crystal  space group  system  functional  remark  result
the reaction CHCHCCH* → CHCCHC* + H* on Ru(10-15)  -  -  rev-vdW-DF2  not checked against measurements  ΔrE for separately adsorbed species -0.19 eV
Si(110) capped by a monolayer of H, one on each topmost Si  -  etch step I(g) → I (on its neighbour Si), with the surface's Si-Si parted (the first reaction of I• near the Si-Si chain bond of (*Si)(*SiH)2SiI), 1.25 nm² cell  transition-state theory on HSE06-D3(BJ)//r2SCAN+rVV10 with a CCSD(T) cluster correction  this method missed its lab check on barriers; a barrierless path may exist; another bond may react more easily; semilocal DFT tends to lower or remove radicals' barriers; without the halogen atom's spin-orbit coupling  log10 of the reaction rate per free site (s⁻¹) from the gas at 1 Torr and 25 °C 4.1; log10 of the reaction rate per free site (s⁻¹) from the gas at 1 Torr and 250 °C 4.3; log10 of the reaction rate per free site (s⁻¹) from the gas at 1 Torr and 600 °C 4.4
am-SiO2 with a surface OH concentration of 4.1 per nm²  -  Hf atom (bonded to 4 Br, and to 2 O of the surface) of intact adsorbed HfBr4, coverage 0.69 per nm²  r2SCAN on r2SCAN+rVV10 geometries  one small patch, and a learned potential made the glass; the surface is metastable, as it has a lower form  Bader effective charge of hafnium in the ground state 2.31 e; Hf Bader charge (core-hole state, incl. hole charge) 2.24 e; extra electrons in the adsorbate's Bader volumes with the core hole relative to the ground state (overestimate of charge transfer) 0.16
initially bare amorphous HfO2, after adsorbing 5.0 HCl per nm²  -  1.20 nm² cell  HSE06//r2SCAN+rVV10  a rebuilt layer, which a real surface needn't reach; one patch of a glass that a learned potential made  vacuum-referenced VBM of the slab's upper half -8.04 eV; lowest unoccupied eigenvalue of the upper half of the slab, aligned to the vacuum level -2.71 eV
low-density non-crystalline InGaZnO4 (mass density 5.24 g/cm³)  -  O atom (bonded to 2 In and 1 Ga; 3.19 Å from the defect) at interstitial H (charge +1; as a hydroxyl; nearest metals Ga at 2.5 Å, Zn at 2.5 Å, Zn at 2.9 Å, In at 3.1 Å and In at 3.4 Å)  LAK on r2SCAN geometries  such values missed their lab check; a learned potential made the glass  ¹⁷O C_Q 4.31 MHz
TaN(001)/a-HfO2/TaN(001) (+4.8 O/nm²)  -  O atom (bonded to 2 Ta at 2.01 to 2.09 Å and 1 Hf at 2.14 Å; 1.7 Å into the amorphous HfO2 from the electrode's outer plane) in a stack  LAK ΔSCF on r2SCAN geometries  atoms' shifts narrowly missed their lab check; one small model of the interface; the stack has a lower, rebuilt form; the shift's zero is unsure by a few tenths of an eV  ΔEB(O 1s) relative to the a-HfO2 average taken 3–5.5 Å from the metal electrode -0.42 eV
C at the Σ13 symmetric tilt grain boundary of fcc Cu with boundary plane (320) and tilt axis [001]  -  one solute atom per 0.69 nm²  RPBE  only its sign in r2SCAN was checked against measurements  effect of solute on work of separation, per solute atom, Rice-Wang (positive = cohesion-enhancing, negative = embrittling), ground-state solute site on either fracture surface -0.01 eV
bare Mo(110) surface  -  surface Mo atom (bonded to 10 Mo, and to 2 O and Ru of the adsorbate; 0.2 Å above the adsorbate-free surface's top heavy atom) beside reacted RuO4 (split into ORu (on Mo) and 3 × O (on Mo)), coverage 0.89 per nm²  PBEsol ΔSCF on r2SCAN+rVV10 geometries  its lab check passed, but had no case like this; other products may be lower  Mo 3d5/2 binding energy (referenced to the Fermi level, calibrated to one measured line) 228.17 eV; EB(Mo 3d5/2) − EB(substrate Mo 3d5/2) 0.27 eV
gas-phase fragmentation of HfCl2I⁺ to Cl⁺ and neutral HfClI  -  -  ωB97M-V//ωB97X-D3(BJ)  not checked against measurements; spin-contaminated  ΔE_diss(0 K) 10.41 eV
bare W(110)  -  Hf atom (bonded to 4 I, and to 4 W of the surface) of intact adsorbed HfI4, coverage 0.88 per nm²  RPBE ΔSCF on r2SCAN+rVV10 geometries  its lab check passed, but had no case like this; partly dissociated, with a bond stretched by over 18%; its calibration, in a metal, may not carry over; less sure for a transition metal in a compound  Hf 4f7/2 binding energy (referenced to the Fermi level, calibrated to one measured line) 14.94 eV
gas-phase electron-impact dissociative ionization SrH + e⁻ → Sr⁺ + H + 2e⁻  -  -  r2SCAN-D4//ωB97X-D3(BJ)  not checked against measurements  0 K thermochemical threshold energy 7.44 eV
gas-phase dissociative ionization e⁻ + WOCl4(OMe2) → WOCl4 + Me2O⁺ + 2 e⁻  -  -  ωB97M-V//ωB97X-D3(BJ)  not checked against measurements  0 K thermochemical threshold energy 10.49 eV
amorphous Al2O3 film surface with an areal OH density of 7.2/nm²  -  reaction MoCl5 → MoCl4* + Cl* at a full inhibitor layer of isopropanol (bound by iPrOH + OH* → C3H7O* + H2O; 3.6 per nm²), less one molecule per cell,, 1.11 nm² cell  r2SCAN+rVV10  not checked against measurements; from a constrained structure, not a true saddle; one patch of a glass that a learned potential made; other bonds change too; the slab has a lower form  energy of the transition state with respect to the separated reactants -1.29 eV; increase in TS energy caused by the inhibitor, relative to the uninhibited surface, each at its best site 0.47 eV
the gas-phase oxidative addition Ru(Me-amd)2(CO) + H2O → RuH(Me-amd)2(OH)(CO)  -  Me-amd: N,N'-dimethylacetamidinate  ωB97M-V//ωB97X-D3(BJ)  -  transmission coefficient κ (Eckart tunneling, highest TS, 100 °C) 1.2; transmission coefficient κ (Eckart tunneling, highest TS, 200 °C) 1.1; transmission coefficient κ (Eckart tunneling, highest TS, 300 °C) 1.1; transmission coefficient κ (Eckart tunneling, highest TS, 400 °C) 1.1
W2C  P-31m  Ni_i diffusion  r²SCAN  -  QB(Ni, TS) from Bader charge analysis -0.51 e; transition-state nickel magnetic moment 0.0 μ_B; saddle-point relaxation volume 12.4 Å³; minimum Ni-W distance at the transition state 2.16 Å; minimum Ni-C distance at the transition state 2.64 Å
TiI4* → TiI3* + I* on the Si/Ti-terminated C54-TiSi2(131) surface (lattice parameters a < b < c)  -  -  RPBE//rev-vdW-DF2  the saddle has no imaginary mode on a rigid slab; it probably has a faster way to split  forward barrier Ea,fwd, referenced to the adsorbed reactant 0.00 eV; energy of the activated complex relative to the reactant in the gas phase -1.98 eV